formula; symmetry; case; theory; remark; result; experimental value
Y7Pt2Se2; Imm2; -; HSE06; -; near-Fermi-level density of states (DOS, window half-width ≈ 0.4 eV) 0.584 states/eV per atom; -
ordered PbS0.25Se0.5Te0.25; P4/mmm; As on the S site (As_{S}), site fraction 1/4; HSE06; -; "calculated width of the largest electronic gap close to EF 0.384 eV; calculated ε(lowest unoccupied) − ε(highest occupied) 0.000 eV"; -
CdAlAsSe; R3m; (11-20) surface, t_film = 4.1 Å; LAK; -; ionization potential (IP) 6.0 eV; -
Li2TlAsSe4; I-42m; -; SCAN0; -; mean atomic volume 25 Å^3/atom; -
silver dicyanamide; Pnma; -; rVV10; -; "calculated width of the largest electronic gap close to EF 3.516 eV; calculated ε(lowest unoccupied) − ε(highest occupied) 3.516 eV"; -
Y3BiMo4N12; C2; -; HSE06; -; "E_onset (α = 10 μm⁻¹) 2.594 eV; power reflection coefficient at 589 nm 27.75 %; refractive index n (λ = 589 nm) 3.227; Im(ñ) at 589 nm 0.000; refractive index n (λ = 193 nm) 2.292; Im(ñ) at 193 nm 1.729"; -
Ag5Al3; C2/m; (100) surface, t_film = 13.9 Å; PET-OMat-S (machine-learned potential); -; surface energy σ 0.7 J/m2; -
ZrTiCSe; P63mc; Si substituting for C, 1 in 8; TM; doubtful: it includes the strain energy of another functional's geometry; ΔE_sub 1.8 eV; -
BaIn2Te4; I422; (100) surface, t_film = 8.5 Å; PET-MAD-S 1.6 (machine-learned potential); -; surface energy σ 0.2 J/m2; -
Zr5Zn4Ga; P4/mmm; (110) surface, t_film = 4.4 Å; PBEsol; -; E_vac − EF 3.7 eV; -
La2MnIr3Si4; C222; Ge on the Si site (Ge_{Si}) (site 3 of 3), site fraction 1/12; HISS; -; "near-Fermi-level density of states (DOS, window half-width ≈ 0.4 eV) 0.423 states/eV per atom; spin polarization P close to the Fermi level 3.02 %; total magnetic moment per cell 11.5 μB; largest atomic spin magnetic moment 4.049 μB"; -
CuAu11Si2; Immm; middle impurity pair; HSE06; doubtful: it includes the strain energy of another functional's geometry; pairwise interaction energy ΔE_int (positive = repulsive) -0.040 eV; -
Y7LuAsP3Te4; C2; middle pair; r²SCAN; -; "near-Fermi-level density of states (DOS, window half-width ≈ 0.4 eV) 0.344 states/eV per atom; pairwise interaction energy ΔE_int (positive = repulsive) -0.010 eV"; -
Ni3Fe; P6_3/mmc; -; optB86b-vdW+SOC; -; "near-Fermi-level density of states (DOS, window half-width ≈ 0.2 eV) 0.846 states/eV per atom; largest atomic spin magnetic moment 2.780 μB; maximum magnitude of the site-projected orbital moment 0.055 μB"; Fe0.25Ni0.75 (Pm-3m): ordered moment = 3.1 μB (single crystal, for Fe, 300 K, atomically ordered, neutron scattering)
Sr2CaSnTe4; P2/m; -; HSE06; -; calculated energy band gap 2.3 eV; -
V3CrAl5; Imm2; -; r²SCAN; doubtful; "near-Fermi-level density of states (DOS, window half-width ≈ 0.4 eV) 0.478 states/eV per atom; spin polarization P close to the Fermi level 0.23 %; GH 78.59 GPa; E_Hill 188.8 GPa; maximum zone-centre phonon frequency ω_max of the modelled cell 353.3 cm-1; largest atomic spin magnetic moment 3.228 μB"; -